Computed values

[r2SCAN+rVV10] C2H6/a-SiO2 with 4.1 surface Si-CH3 groups per nm², molecular adsorption, coverage 0.69 nm⁻² (remark: not checked against measurements; one small patch, and a learned potential made the glass): adsorbate binding energy Eb (more negative = stronger binding) = -0.31 eV